DFT results

Calculations on rhombohedral La<sub>2</sub>Pd<sub>15</sub>Ag<sub>2</sub> (R-3m) with r2SCAN meta-GGA yield a field gradient Vzz (La) of 7.23 ×10²¹ V/m², a field gradient's asymmetry (La) of 0.00, a quadrupole coupling size (La) of 36.0 MHz, a highest NQR line (La) of 7.72 MHz, a field gradient Vzz (Ag) of 6.29 ×10²¹ V/m² and a field gradient's asymmetry (Ag) of 0.00. With r2SCAN meta-GGA, we obtain for monoclinic K<sub>2</sub>C<sub>2</sub>O<sub>4</sub>·H<sub>2</sub>O (C2/c) a field gradient Vzz (K) of -1.04 ×10²¹ V/m², a field gradient's asymmetry (K) of 0.92, a quadrupole coupling size (K) of 1.52 MHz, a highest NQR line (K) of 0.862 MHz, a field gradient Vzz (H) of 3.23 ×10²¹ V/m² and a field gradient's asymmetry (H) of 0.12. With r2SCAN meta-GGA, we obtain for tetragonal GdCo<sub>2</sub>B<sub>2</sub>C (I4/mmm) a field gradient Vzz (C) of -1.46 ×10²¹ V/m² and a field gradient's asymmetry (C) of 0.00. With r2SCAN meta-GGA, we obtain for monoclinic Ca<sub>3</sub>Mg<sub>3</sub>Zn (P2<sub>1</sub>/m) a field gradient Vzz (Zn) of 3.09 ×10²¹ V/m², a field gradient's asymmetry (Zn) of 0.06, a quadrupole coupling size (Zn) of 9.13 MHz and a highest NQR line (Zn) of 2.74 MHz. Calculations on orthorhombic CuMg<sub>14</sub>AlO<sub>16</sub> (Pmmm) with r2SCAN meta-GGA yield a field gradient Vzz (Cu) of 9.57 ×10²¹ V/m², a field gradient's asymmetry (Cu) of 0.28, a quadrupole coupling size (Cu) of 50.9 MHz, a highest NQR line (Cu) of 25.8 MHz, a field gradient Vzz (Al) of -4.38 ×10²¹ V/m² and a field gradient's asymmetry (Al) of 0.57. Calculations on Nb12Pt3In (Pmmm) with r2SCAN meta-GGA yield a field gradient Vzz (In) of -0.89 ×10²¹ V/m², a field gradient's asymmetry (In) of 0.28, a quadrupole coupling size (In) of 16.6 MHz and a highest NQR line (In) of 2.75 MHz. Calculations on LaC2IO6 (C2/c) with r2SCAN meta-GGA yield a field gradient Vzz (La) of -12.9 ×10²¹ V/m², a field gradient's asymmetry (La) of 0.02, a quadrupole coupling size (La) of 64.3 MHz, a highest NQR line (La) of 13.8 MHz, a field gradient Vzz (C) of 2.68 ×10²¹ V/m² and a field gradient's asymmetry (C) of 0.37. Calculations on tetragonal PtAgIn<sub>4</sub> (P4/mmm) with r2SCAN meta-GGA yield a field gradient Vzz (Ag) of -0.71 ×10²¹ V/m², a field gradient's asymmetry (Ag) of 0.00, a field gradient Vzz (In) of -5.17 ×10²¹ V/m², a field gradient's asymmetry (In) of 0.96, a quadrupole coupling size (In) of 96.4 MHz and a highest NQR line (In) of 14.8 MHz. Calculations on tetragonal Sc<sub>5</sub>Ru<sub>4</sub>Pb (P4/mmm) with r2SCAN meta-GGA yield a field gradient Vzz (Pb) of -20.9 ×10²¹ V/m² and a field gradient's asymmetry (Pb) of 0.00. With r2SCAN meta-GGA, we obtain for tetragonal La<sub>2</sub>TiPt<sub>3</sub>Ga<sub>4</sub> (P-4m2) a field gradient Vzz (La) of 8.23 ×10²¹ V/m², a field gradient's asymmetry (La) of 0.67, a quadrupole coupling size (La) of 41.0 MHz, a highest NQR line (La) of 8.37 MHz, a field gradient Vzz (Ti) of 0.37 ×10²¹ V/m² and a field gradient's asymmetry (Ti) of 0.00. With r2SCAN meta-GGA, we obtain for orthorhombic Zr<sub>6</sub>C<sub>4</sub>As (Cmcm) a field gradient Vzz (As) of -7.75 ×10²¹ V/m², a field gradient's asymmetry (As) of 0.53, a quadrupole coupling size (As) of 58.3 MHz and a highest NQR line (As) of 30.5 MHz. With r2SCAN meta-GGA, we obtain for monoclinic Li<sub>6</sub>Ag<sub>5</sub>Zn (C2/m) a field gradient Vzz (Zn) of 1.33 ×10²¹ V/m², a field gradient's asymmetry (Zn) of 0.32, a quadrupole coupling size (Zn) of 3.93 MHz and a highest NQR line (Zn) of 1.16 MHz. Calculations on monoclinic Tl<sub>2</sub>HfI<sub>2</sub>Br<sub>4</sub> (C2/m) with r2SCAN+rVV10 yield a field gradient Vzz (I) of 16.6 ×10²¹ V/m², a field gradient's asymmetry (I) of 0.08, a quadrupole coupling size (I) of 276 MHz, a highest NQR line (I) of 82.8 MHz, a field gradient Vzz (Br) of 10.1 ×10²¹ V/m² and a field gradient's asymmetry (Br) of 0.26. With r2SCAN+U+rVV10, we obtain for NaCaCrCl6 (P-31c) a field gradient Vzz (Cl) of 11.5 ×10²¹ V/m², a field gradient's asymmetry (Cl) of 0.53, a quadrupole coupling size (Cl) of 22.8 MHz and a highest NQR line (Cl) of 11.9 MHz. Calculations on hexagonal ordered Zr<sub>0.5</sub>Ti<sub>0.5</sub>Pt<sub>3</sub> (P6<sub>3</sub>/mmc) with r2SCAN meta-GGA yield a field gradient Vzz (Zr) of -2.55 ×10²¹ V/m², a field gradient's asymmetry (Zr) of 0.00, a quadrupole coupling size (Zr) of 10.8 MHz, a highest NQR line (Zr) of 3.25 MHz and a field gradient Vzz (Ti) of -0.02 ×10²¹ V/m². With r2SCAN meta-GGA, we obtain for orthorhombic ZrFeAl (Imma) a field gradient Vzz (Al) of 1.37 ×10²¹ V/m², a field gradient's asymmetry (Al) of 0.65, a quadrupole coupling size (Al) of 4.86 MHz and a highest NQR line (Al) of 1.36 MHz. With r2SCAN meta-GGA, we obtain for MgAgIn (P-6m2) a field gradient Vzz (Mg) of -0.16 ×10²¹ V/m², a field gradient's asymmetry (Mg) of 0.00, a quadrupole coupling size (Mg) of 0.780 MHz, a highest NQR line (Mg) of 0.234 MHz, a field gradient Vzz (Ag) of 6.12 ×10²¹ V/m² and a field gradient's asymmetry (Ag) of 0.00. Calculations on monoclinic Cu<sub>5</sub>AgAl<sub>6</sub> (P2/m) with r2SCAN meta-GGA yield a field gradient Vzz (Ag) of -2.07 ×10²¹ V/m² and a field gradient's asymmetry (Ag) of 0.89. Calculations on rhombohedral CsAcSeS (R3m) with r2SCAN+rVV10 yield a field gradient Vzz (Se) of 0.58 ×10²¹ V/m², a field gradient's asymmetry (Se) of 0.00, a field gradient Vzz (S) of 0.21 ×10²¹ V/m², a field gradient's asymmetry (S) of 0.00, a quadrupole coupling size (S) of 0.348 MHz and a highest NQR line (S) of 0.174 MHz. Calculations on InNbO3 (R-3) with r2SCAN meta-GGA yield a field gradient Vzz (In) of -6.69 ×10²¹ V/m², a field gradient's asymmetry (In) of 0.00, a quadrupole coupling size (In) of 125 MHz, a highest NQR line (In) of 20.8 MHz, a field gradient Vzz (Nb) of 3.97 ×10²¹ V/m² and a field gradient's asymmetry (Nb) of 0.00. With r2SCAN meta-GGA, we obtain for orthorhombic LuPtAl (Pnma) a field gradient Vzz (Lu) of 12.4 ×10²¹ V/m², a field gradient's asymmetry (Lu) of 0.01, a quadrupole coupling size (Lu) of 1045 MHz, a highest NQR line (Lu) of 224 MHz, a field gradient Vzz (Al) of -1.22 ×10²¹ V/m² and a field gradient's asymmetry (Al) of 0.93. Calculations on monoclinic C<sub>8</sub>H<sub>11</sub>ClCoN<sub>3</sub>O<sub>5</sub>P (C2/m) with r2SCAN+rVV10 yield a field gradient Vzz (Co) of -15.2 ×10²¹ V/m², a field gradient's asymmetry (Co) of 0.30, a quadrupole coupling size (Co) of 154 MHz, a highest NQR line (Co) of 32.8 MHz, a field gradient Vzz (P) of 2.69 ×10²¹ V/m² and a field gradient's asymmetry (P) of 0.04. Calculations on orthorhombic ZrPt<sub>6</sub>Cu<sub>5</sub> (Cmmm) with r2SCAN meta-GGA yield a field gradient Vzz (Zr) of -4.99 ×10²¹ V/m², a field gradient's asymmetry (Zr) of 0.47, a quadrupole coupling size (Zr) of 21.2 MHz and a highest NQR line (Zr) of 6.12 MHz. Calculations on orthorhombic Gd<sub>2</sub>(CN<sub>2</sub>)NCl (Cmmm) with r2SCAN meta-GGA yield a field gradient Vzz (C) of -4.09 ×10²¹ V/m², a field gradient's asymmetry (C) of 0.05, a field gradient Vzz (Cl) of 1.58 ×10²¹ V/m², a field gradient's asymmetry (Cl) of 0.38, a quadrupole coupling size (Cl) of 3.12 MHz and a highest NQR line (Cl) of 1.60 MHz.